tetragonal intermetallic AcPtAl3 in I4mm, No. 107
functional: the Boltzmann equation for a metal (on r2SCAN's electron-phonon coupling, with PBEsol's spin-orbit correction)
mean free path of electrons at 300 K in r2SCAN, with any correction for spin-orbit coupling: 6.8 nm
phonon-limited resistivity at 300 K in r2SCAN, with any correction for spin-orbit coupling: 25.99 μΩ cm
resistivity at 300 K of a square wire 8 nm wide in r2SCAN, with any correction for spin-orbit coupling: 40.8 μΩ cm
Drude lifetime of the electrons at 300 K in r2SCAN, with any correction for spin-orbit coupling: 9.9 fs
ratio of the highest to the lowest resistivity by direction: 1.48
phonon-limited resistivity at 300 K along the best direction: 23.18 μΩ cm

cubic intermetallic PtPb2 in Fm-3m, No. 225
functional: the Boltzmann equation for a metal (on r2SCAN's electron-phonon coupling, with PBEsol's spin-orbit correction)
mean free path of electrons at 300 K in r2SCAN, with any correction for spin-orbit coupling: 6.9 nm
phonon-limited resistivity at 300 K in r2SCAN, with any correction for spin-orbit coupling: 21.33 μΩ cm
resistivity at 300 K of a square wire 8 nm wide in r2SCAN, with any correction for spin-orbit coupling: 30.0 μΩ cm
Drude lifetime of the electrons at 300 K: 7.27 fs
ratio of the highest to the lowest resistivity by direction in r2SCAN, with any correction for spin-orbit coupling: 1.00
phonon-limited resistivity at 300 K along the best direction in r2SCAN, with any correction for spin-orbit coupling: 21.33 μΩ cm

rhombohedral Y4N3 (yttrium nitride) in R-3m, No. 166
functional: phonons alone in r2SCAN, at 300 K
mean free path of electrons at 300 K in r2SCAN, with any correction for spin-orbit coupling: 10.9 nm
phonon-limited resistivity at 300 K: 29.69 μΩ cm

Ni5Cu2Sb in I4/mmm
functional: the Boltzmann equation for a metal (on r2SCAN's electron-phonon coupling, with PBEsol's spin-orbit correction)
mean free path of electrons at 300 K in r2SCAN, with any correction for spin-orbit coupling: 10.3 nm
phonon-limited resistivity at 300 K: 12.05 μΩ cm
resistivity at 300 K of a square wire 8 nm wide in r2SCAN, with any correction for spin-orbit coupling: 23.4 μΩ cm
Drude lifetime of the electrons at 300 K in r2SCAN, with any correction for spin-orbit coupling: 26.4 fs
ratio of the highest to the lowest resistivity by direction in r2SCAN, with any correction for spin-orbit coupling: 1.21
phonon-limited resistivity at 300 K along the best direction in r2SCAN, with any correction for spin-orbit coupling: 10.68 μΩ cm

delta′-dititanium nitride in I4_1/amd, No. 141
functional: phonons alone in r2SCAN, at 300 K
mean free path of electrons at 300 K in r2SCAN, with any correction for spin-orbit coupling: 5.3 nm
phonon-limited resistivity at 300 K in r2SCAN, with any correction for spin-orbit coupling: 38.10 μΩ cm

tetragonal intermetallic MgPd2Pt5 in I4/mmm, No. 139
functional: the Boltzmann equation for a metal (on r2SCAN's electron-phonon coupling, with PBEsol's spin-orbit correction)
mean free path of electrons at 300 K in r2SCAN, with any correction for spin-orbit coupling: 5.7 nm
phonon-limited resistivity at 300 K in r2SCAN, with any correction for spin-orbit coupling: 23.02 μΩ cm
resistivity at 300 K of a square wire 8 nm wide in r2SCAN, with any correction for spin-orbit coupling: 31.4 μΩ cm
Drude lifetime of the electrons at 300 K: 12.9 fs
ratio of the highest to the lowest resistivity by direction in r2SCAN, with any correction for spin-orbit coupling: 1.85
phonon-limited resistivity at 300 K along the best direction in r2SCAN, with any correction for spin-orbit coupling: 19.50 μΩ cm

monoclinic Sc3ReO (scandium rhenium oxide) in C2/m, No. 12
functional: the Boltzmann equation for a metal (on r2SCAN's electron-phonon coupling, with PBEsol's spin-orbit correction)
mean free path of electrons at 300 K in r2SCAN, with any correction for spin-orbit coupling: 2.9 nm
phonon-limited resistivity at 300 K in r2SCAN, with any correction for spin-orbit coupling: 90.28 μΩ cm
resistivity at 300 K of a square wire 8 nm wide in r2SCAN, with any correction for spin-orbit coupling: 92.0 μΩ cm
Drude lifetime of the electrons at 300 K in r2SCAN, with any correction for spin-orbit coupling: 9.2 fs
ratio of the highest to the lowest resistivity by direction: 1.71
phonon-limited resistivity at 300 K along the best direction: 77.48 μΩ cm

Sc4P3S in Cmmm
functional: phonons alone in r2SCAN, at 300 K
mean free path of electrons at 300 K in r2SCAN, with any correction for spin-orbit coupling: 16.2 nm
phonon-limited resistivity at 300 K in r2SCAN, with any correction for spin-orbit coupling: 13.71 μΩ cm

tetragonal Sc4GaS3 (scandium gallium sulfide) in I4/mmm, No. 139
functional: phonons alone in r2SCAN, at 300 K
mean free path of electrons at 300 K in r2SCAN, with any correction for spin-orbit coupling: 11.4 nm
phonon-limited resistivity at 300 K in r2SCAN, with any correction for spin-orbit coupling: 23.79 μΩ cm

orthorhombic intermetallic ScPtAl in Pnma, No. 62
functional: the Boltzmann equation for a metal (on r2SCAN's electron-phonon coupling, with PBEsol's spin-orbit correction)
mean free path of electrons at 300 K in r2SCAN, with any correction for spin-orbit coupling: 6.5 nm
phonon-limited resistivity at 300 K in r2SCAN, with any correction for spin-orbit coupling: 34.42 μΩ cm
resistivity at 300 K of a square wire 8 nm wide in r2SCAN, with any correction for spin-orbit coupling: 40.5 μΩ cm
Drude lifetime of the electrons at 300 K: 12.6 fs
ratio of the highest to the lowest resistivity by direction in r2SCAN, with any correction for spin-orbit coupling: 2.90
phonon-limited resistivity at 300 K along the best direction in r2SCAN, with any correction for spin-orbit coupling: 26.77 μΩ cm

orthorhombic MgNi5As2 (magnesium nickel arsenide) in Immm, No. 71
functional: phonons alone in r2SCAN, at 300 K
mean free path of electrons at 300 K in r2SCAN, with any correction for spin-orbit coupling: 5.8 nm
phonon-limited resistivity at 300 K in r2SCAN, with any correction for spin-orbit coupling: 39.26 μΩ cm

NiAs-type ScTe in P63/mmc
functional: the Boltzmann equation for a metal (on r2SCAN's electron-phonon coupling, with PBEsol's spin-orbit correction)
mean free path of electrons at 300 K in r2SCAN, with any correction for spin-orbit coupling: 4.8 nm
phonon-limited resistivity at 300 K in r2SCAN, with any correction for spin-orbit coupling: 43.59 μΩ cm
resistivity at 300 K of a square wire 8 nm wide in r2SCAN, with any correction for spin-orbit coupling: 38.3 μΩ cm
Drude lifetime of the electrons at 300 K in r2SCAN, with any correction for spin-orbit coupling: 11.5 fs
ratio of the highest to the lowest resistivity by direction: 2.16
phonon-limited resistivity at 300 K along the best direction: 27.99 μΩ cm

tetragonal intermetallic Nb3Ga2 in P4/mbm, No. 127
functional: phonons alone in r2SCAN, at 300 K
mean free path of electrons at 300 K in r2SCAN, with any correction for spin-orbit coupling: 10.2 nm
phonon-limited resistivity at 300 K: 18.79 μΩ cm

MgPd2Sb in Fm-3m
functional: the Boltzmann equation for a metal (on r2SCAN's electron-phonon coupling, with PBEsol's spin-orbit correction)
mean free path of electrons at 300 K in r2SCAN, with any correction for spin-orbit coupling: 4.5 nm
phonon-limited resistivity at 300 K in r2SCAN, with any correction for spin-orbit coupling: 31.32 μΩ cm
resistivity at 300 K of a square wire 8 nm wide in r2SCAN, with any correction for spin-orbit coupling: 48.6 μΩ cm
Drude lifetime of the electrons at 300 K: 4.62 fs
ratio of the highest to the lowest resistivity by direction in r2SCAN, with any correction for spin-orbit coupling: 1.00
phonon-limited resistivity at 300 K along the best direction in r2SCAN, with any correction for spin-orbit coupling: 31.32 μΩ cm

Hf2GaN in P63/mmc
functional: the Boltzmann equation for a metal (on r2SCAN's electron-phonon coupling, with PBEsol's spin-orbit correction)
mean free path of electrons at 300 K in r2SCAN, with any correction for spin-orbit coupling: 7.2 nm
phonon-limited resistivity at 300 K in r2SCAN, with any correction for spin-orbit coupling: 25.96 μΩ cm
resistivity at 300 K of a square wire 8 nm wide in r2SCAN, with any correction for spin-orbit coupling: 39.7 μΩ cm
Drude lifetime of the electrons at 300 K in r2SCAN, with any correction for spin-orbit coupling: 11.0 fs
ratio of the highest to the lowest resistivity by direction in r2SCAN, with any correction for spin-orbit coupling: 1.63
phonon-limited resistivity at 300 K along the best direction in r2SCAN, with any correction for spin-orbit coupling: 22.62 μΩ cm

Ti3GaC in Cmcm
functional: phonons alone in r2SCAN, at 300 K
mean free path of electrons at 300 K in r2SCAN, with any correction for spin-orbit coupling: 4.3 nm
phonon-limited resistivity at 300 K in r2SCAN, with any correction for spin-orbit coupling: 29.87 μΩ cm

trigonal HfZr2C3 (hafnium zirconium carbide) in P-3m1, No. 164
functional: the Boltzmann equation for a metal (on r2SCAN's electron-phonon coupling, with PBEsol's spin-orbit correction)
mean free path of electrons at 300 K in r2SCAN, with any correction for spin-orbit coupling: 24.4 nm
phonon-limited resistivity at 300 K in r2SCAN, with any correction for spin-orbit coupling: 16.18 μΩ cm
resistivity at 300 K of a square wire 8 nm wide in r2SCAN, with any correction for spin-orbit coupling: 60.3 μΩ cm
Drude lifetime of the electrons at 300 K in r2SCAN, with any correction for spin-orbit coupling: 28.9 fs
ratio of the highest to the lowest resistivity by direction: 1.00
phonon-limited resistivity at 300 K along the best direction: 16.16 μΩ cm

orthorhombic ZrNbSi (zirconium niobium silicide) in Pnma, No. 62
functional: phonons alone in r2SCAN, at 300 K
mean free path of electrons at 300 K in r2SCAN, with any correction for spin-orbit coupling: 5.7 nm
phonon-limited resistivity at 300 K in r2SCAN, with any correction for spin-orbit coupling: 37.88 μΩ cm

ZrTiIr in Imma
functional: the Boltzmann equation for a metal (on r2SCAN's electron-phonon coupling, with PBEsol's spin-orbit correction)
mean free path of electrons at 300 K in r2SCAN, with any correction for spin-orbit coupling: 3.6 nm
phonon-limited resistivity at 300 K: 42.82 μΩ cm
resistivity at 300 K of a square wire 8 nm wide in r2SCAN, with any correction for spin-orbit coupling: 56.4 μΩ cm
Drude lifetime of the electrons at 300 K in r2SCAN, with any correction for spin-orbit coupling: 10.5 fs
ratio of the highest to the lowest resistivity by direction in r2SCAN, with any correction for spin-orbit coupling: 1.12
phonon-limited resistivity at 300 K along the best direction in r2SCAN, with any correction for spin-orbit coupling: 41.20 μΩ cm

tetragonal zirconium silicon telluride in P4/nmm, No. 129
functional: the Boltzmann equation for a metal (on r2SCAN's electron-phonon coupling, with PBEsol's spin-orbit correction)
remark: relaxed again to a c axis 8% longer than its try's
mean free path of electrons at 300 K in r2SCAN, with any correction for spin-orbit coupling: 14.7 nm
phonon-limited resistivity at 300 K in r2SCAN, with any correction for spin-orbit coupling: 24.42 μΩ cm

orthorhombic intermetallic CaIrSn2 in Cmcm, No. 63
functional: the Boltzmann equation for a metal (on r2SCAN's electron-phonon coupling, with PBEsol's spin-orbit correction)
mean free path of electrons at 300 K in r2SCAN, with any correction for spin-orbit coupling: 8.4 nm
phonon-limited resistivity at 300 K in r2SCAN, with any correction for spin-orbit coupling: 27.29 μΩ cm
resistivity at 300 K of a square wire 8 nm wide in r2SCAN, with any correction for spin-orbit coupling: 32.7 μΩ cm
Drude lifetime of the electrons at 300 K: 12.9 fs
ratio of the highest to the lowest resistivity by direction in r2SCAN, with any correction for spin-orbit coupling: 2.28
phonon-limited resistivity at 300 K along the best direction in r2SCAN, with any correction for spin-orbit coupling: 18.60 μΩ cm

hexagonal Zr5Ge3 (zirconium germanide) in P6_3/mcm, No. 193
functional: phonons alone in r2SCAN, at 300 K
mean free path of electrons at 300 K in r2SCAN, with any correction for spin-orbit coupling: 6.4 nm
phonon-limited resistivity at 300 K in r2SCAN, with any correction for spin-orbit coupling: 42.37 μΩ cm

NaBaSi in Cmcm
functional: phonons alone in r2SCAN, at 300 K
mean free path of electrons at 300 K in r2SCAN, with any correction for spin-orbit coupling: 15.3 nm
phonon-limited resistivity at 300 K: 23.45 μΩ cm

cubic intermetallic Mg16Al12Sn in I-43m, No. 217
functional: the Boltzmann equation for a metal (on r2SCAN's electron-phonon coupling, with PBEsol's spin-orbit correction)
mean free path of electrons at 300 K in r2SCAN, with any correction for spin-orbit coupling: 7.1 nm
phonon-limited resistivity at 300 K: 30.51 μΩ cm
resistivity at 300 K of a square wire 8 nm wide in r2SCAN, with any correction for spin-orbit coupling: 54.4 μΩ cm
Drude lifetime of the electrons at 300 K in r2SCAN, with any correction for spin-orbit coupling: 8.7 fs
ratio of the highest to the lowest resistivity by direction in r2SCAN, with any correction for spin-orbit coupling: 1.00
phonon-limited resistivity at 300 K along the best direction in r2SCAN, with any correction for spin-orbit coupling: 30.51 μΩ cm

orthorhombic Ti2GaSi3 (titanium gallium silicide) in Amm2, No. 38
functional: phonons alone in r2SCAN, at 300 K
mean free path of electrons at 300 K in r2SCAN, with any correction for spin-orbit coupling: 12.3 nm
phonon-limited resistivity at 300 K: 18.52 μΩ cm

Th2Ge in I4/mcm
functional: the Boltzmann equation for a metal (on r2SCAN's electron-phonon coupling, with PBEsol's spin-orbit correction)
mean free path of electrons at 300 K in r2SCAN, with any correction for spin-orbit coupling: 7.0 nm
phonon-limited resistivity at 300 K: 26.77 μΩ cm
resistivity at 300 K of a square wire 8 nm wide in r2SCAN, with any correction for spin-orbit coupling: 32.5 μΩ cm
Drude lifetime of the electrons at 300 K in r2SCAN, with any correction for spin-orbit coupling: 13.1 fs
ratio of the highest to the lowest resistivity by direction in r2SCAN, with any correction for spin-orbit coupling: 1.48
phonon-limited resistivity at 300 K along the best direction in r2SCAN, with any correction for spin-orbit coupling: 21.00 μΩ cm

ScNbTc in P4/nmm
functional: phonons alone in r2SCAN, at 300 K
mean free path of electrons at 300 K in r2SCAN, with any correction for spin-orbit coupling: 10.3 nm
phonon-limited resistivity at 300 K in r2SCAN, with any correction for spin-orbit coupling: 15.52 μΩ cm

cubic YZr3N4 (yttrium zirconium nitride) in Pm-3m, No. 221
functional: phonons alone in r2SCAN, at 300 K
mean free path of electrons at 300 K in r2SCAN, with any correction for spin-orbit coupling: 5.4 nm
phonon-limited resistivity at 300 K in r2SCAN, with any correction for spin-orbit coupling: 16.88 μΩ cm

A15 V3Sb
functional: the Boltzmann equation for a metal (on r2SCAN's electron-phonon coupling, with PBEsol's spin-orbit correction)
mean free path of electrons at 300 K in r2SCAN, with any correction for spin-orbit coupling: 3.0 nm
phonon-limited resistivity at 300 K in r2SCAN, with any correction for spin-orbit coupling: 129.02 μΩ cm
resistivity at 300 K of a square wire 8 nm wide in r2SCAN, with any correction for spin-orbit coupling: 163.1 μΩ cm
Drude lifetime of the electrons at 300 K: 11.88 fs
ratio of the highest to the lowest resistivity by direction in r2SCAN, with any correction for spin-orbit coupling: 1.00
phonon-limited resistivity at 300 K along the best direction in r2SCAN, with any correction for spin-orbit coupling: 129.02 μΩ cm

orthorhombic HfZr2N (hafnium zirconium nitride) in Cmc2_1, No. 36
functional: the Boltzmann equation for a metal (on r2SCAN's electron-phonon coupling, with PBEsol's spin-orbit correction)
mean free path of electrons at 300 K in r2SCAN, with any correction for spin-orbit coupling: 3.9 nm
phonon-limited resistivity at 300 K: 64.90 μΩ cm
resistivity at 300 K of a square wire 8 nm wide in r2SCAN, with any correction for spin-orbit coupling: 49.6 μΩ cm
Drude lifetime of the electrons at 300 K in r2SCAN, with any correction for spin-orbit coupling: 12.4 fs
ratio of the highest to the lowest resistivity by direction in r2SCAN, with any correction for spin-orbit coupling: 3.72
phonon-limited resistivity at 300 K along the best direction in r2SCAN, with any correction for spin-orbit coupling: 39.10 μΩ cm

orthorhombic HfZrSb (hafnium zirconium antimonide) in Pnma, No. 62
functional: the Boltzmann equation for a metal (on r2SCAN's electron-phonon coupling, with PBEsol's spin-orbit correction)
mean free path of electrons at 300 K in r2SCAN, with any correction for spin-orbit coupling: 3.6 nm
phonon-limited resistivity at 300 K: 63.02 μΩ cm
resistivity at 300 K of a square wire 8 nm wide in r2SCAN, with any correction for spin-orbit coupling: 64.8 μΩ cm
Drude lifetime of the electrons at 300 K in r2SCAN, with any correction for spin-orbit coupling: 9.9 fs
ratio of the highest to the lowest resistivity by direction in r2SCAN, with any correction for spin-orbit coupling: 1.67
phonon-limited resistivity at 300 K along the best direction in r2SCAN, with any correction for spin-orbit coupling: 47.91 μΩ cm

orthorhombic Y4GaGe3 (yttrium gallium germanide) in Pmm2, No. 25
functional: phonons alone in r2SCAN, at 300 K
mean free path of electrons at 300 K in r2SCAN, with any correction for spin-orbit coupling: 6.4 nm
phonon-limited resistivity at 300 K in r2SCAN, with any correction for spin-orbit coupling: 32.81 μΩ cm